Calculated properties

[r2SCAN shifted to the HSE06 gap] Tb3YN4 (space group Cmmm, orthorhombic): refractive index at long wavelengths = 3.12, electronic permittivity = 9.74, refractive index at 589 nm = 2.89, birefringence at long wavelengths = 0.003, birefringence at 589 nm = 0.004, onset of direct absorption at 1 per μm = 1.14 eV
[r2SCAN shifted to the HSE06 gap] SnNb2O6 (space group R3, rhombohedral): refractive index at long wavelengths = 2.29, electronic permittivity = 5.23, refractive index at 589 nm = 2.38, birefringence at long wavelengths = 0.055, birefringence at 589 nm = 0.055, Abbe number = 18
[r2SCAN+U+rVV10 shifted to the HSE06 gap] CsMnCl3 (space group R-3m, rhombohedral): refractive index at long wavelengths = 1.75, electronic permittivity = 3.06, refractive index at 589 nm = 1.77, birefringence at long wavelengths = 0.013, birefringence at 589 nm = 0.015, Abbe number = 43 [experimental value: refractive index = 1.7241 (I, at 579.1 nm, along c)]
[r2SCAN+U+rVV10 shifted to the HSE06 gap] CsTi2Cl7 (space group P2/c, monoclinic): refractive index at long wavelengths = 1.87, electronic permittivity = 3.49, refractive index at 589 nm = 1.92, birefringence at long wavelengths = 0.097, birefringence at 589 nm = 0.115, Abbe number = 21
[r2SCAN+rVV10 shifted to the HSE06 gap] C10H18O10Sr (space group P-1): refractive index at long wavelengths = 1.56, electronic permittivity = 2.44, refractive index at 589 nm = 1.57, birefringence at long wavelengths = 0.077, birefringence at 589 nm = 0.081, Abbe number = 67
[r2SCAN shifted to the HSE06 gap] Tb4Si2O7S3 (space group I4_1/amd, tetragonal): refractive index at long wavelengths = 2.16, electronic permittivity = 4.68, refractive index at 589 nm = 2.23, birefringence at long wavelengths = 0.003, birefringence at 589 nm = 0.005, Abbe number = 23
[r2SCAN shifted to the HSE06 gap] KZn4As2P (space group P4/mmm): refractive index at long wavelengths = 3.13, electronic permittivity = 9.78, refractive index at 589 nm = 3.61, birefringence at long wavelengths = 0.082, birefringence at 589 nm = 0.079, onset of direct absorption at 1 per μm = 1.89 eV
[r2SCAN+rVV10 shifted to the HSE06 gap] C22H27Cl2NSn (space group C2): refractive index at long wavelengths = 1.75, electronic permittivity = 3.07, refractive index at 589 nm = 1.79, birefringence at long wavelengths = 0.017, birefringence at 589 nm = 0.021, Abbe number = 27
[r2SCAN+U+rVV10 shifted to the HSE06 gap] Tl3MoBr7 (space group Cm): refractive index at long wavelengths = 3.59, electronic permittivity = 12.9, refractive index at 589 nm = 2.00, birefringence at long wavelengths = 2.532, birefringence at 589 nm = 0.369, onset of direct absorption at 1 per μm = 0.29 eV
[r2SCAN shifted to the HSE06 gap] Ba2ZnSc(BO3)3 (space group P-1, triclinic): refractive index at long wavelengths = 1.75, electronic permittivity = 3.08, refractive index at 589 nm = 1.78, birefringence at long wavelengths = 0.054, birefringence at 589 nm = 0.058, Abbe number = 53
[r2SCAN+rVV10 shifted to the HSE06 gap] (H3O)SO3Cl (space group Pnma, orthorhombic): refractive index at long wavelengths = 1.60, electronic permittivity = 2.56, refractive index at 589 nm = 1.61, birefringence at long wavelengths = 0.047, birefringence at 589 nm = 0.053, Abbe number = 59
[r2SCAN shifted to the HSE06 gap + SOC] WTe2 (space group P-6m2, hexagonal): refractive index at long wavelengths = 3.76, electronic permittivity = 14.1, refractive index at 589 nm = 4.25, birefringence at long wavelengths = 0.849, birefringence at 589 nm = 0.774, onset of direct absorption at 1 per μm = 1.09 eV